CoIr8 (space group I4/mmm) by r2SCAN → magnetic moment 0.0 μB/atom
CoZr4S8 (space group C2/m) by r2SCAN → magnetic moment 0.1 μB/atom
TlOsH2Br8 (space group C2/m) by r2SCAN+rVV10 → magnetic moment 0.0 μB/atom
Ba6P3O (space group Cmc21) by r2SCAN+rVV10 → magnetic moment 0.1 μB/atom
Ce4ReBr5 (space group C2/m) by r2SCAN+U → magnetic moment 0.5 μB/atom
Cs2CuPdCl6 (space group I4/mmm) by r2SCAN+rVV10 → magnetic moment 0.1 μB/atom
ZnTi2(PO4)3 (space group R-3c) by r2SCAN+U → magnetic moment 0.1 μB/atom
YMnGe2 (space group Cmmm) by r2SCAN → magnetic moment 0.9 μB/atom
β-bismuth iron oxide by r2SCAN+U → magnetic moment 0.0 μB/atom; vs observed: BiFeO3 (perovskite): saturation moment per atom 0.01 μB (in a saturating field, 5 K, weak ferromagnetism of canted antiferromagnet, epitaxial film, SQUID magnetometry)
Sc2CrRh9 (space group P4/mmm) by r2SCAN → magnetic moment 0.0 μB/atom
Co4Ni15Ga (space group P4/mmm) by r2SCAN → magnetic moment 0.9 μB/atom
C13H14Co (space group Pc) by r2SCAN+rVV10 → magnetic moment 0.0 μB/atom
Ca2Co3O8 (space group P-1) by r2SCAN+U → magnetic moment 0.1 μB/atom
Ni15Te12O34Cl10 (space group P-1) by r2SCAN+U → magnetic moment 0.0 μB/atom
KMnPuBr6 (space group P-31c) by r2SCAN+U+rVV10 → magnetic moment 0.0 μB/atom
Na3CePu2Se6 (space group C2/m) by r2SCAN+rVV10 → magnetic moment 0.0 μB/atom
Cr3SeI4Cl3 (space group P3m1) by r2SCAN+U+rVV10 → magnetic moment 0.8 μB/atom
Ag2Br3 (space group C2/m) by r2SCAN+rVV10 → magnetic moment 0.1 μB/atom
MnAu6Ge (space group I4/mmm) by r2SCAN → magnetic moment 0.5 μB/atom
VMoIr2 (space group P4/mmm) by r2SCAN → magnetic moment 0.0 μB/atom
Mg2Co2In (space group Immm) by r2SCAN → magnetic moment 0.0 μB/atom
CoNi14Ga (space group Amm2) by r2SCAN → magnetic moment 0.7 μB/atom
NaLiCe2S4 (space group Imma) by r2SCAN → magnetic moment 0.2 μB/atom
V12Ga3Si (space group Pmmm) by r2SCAN → magnetic moment 0.0 μB/atom
SrAl3AmO7 (space group Cmm2) by r2SCAN → magnetic moment 0.0 μB/atom
PtZr6Cl15 (space group Im-3m) by r2SCAN+rVV10 → magnetic moment 0.0 μB/atom
Hf3TiRu2 (space group P4/mmm) by r2SCAN → magnetic moment 0.0 μB/atom
Hf3Ti3Al2 (space group Pmmm) by r2SCAN → magnetic moment 0.0 μB/atom
Cr2Pu5S12 (space group C2/m) by r2SCAN → magnetic moment 1.5 μB/atom
NpOS (space group P4/nmm) by r2SCAN → magnetic moment 1.0 μB/atom
Np2Br3Cl3 (space group P-6) by r2SCAN+rVV10 → magnetic moment 0.0 μB/atom
K3AcNp2Se6 (space group C2/m) by r2SCAN+rVV10 → magnetic moment 0.7 μB/atom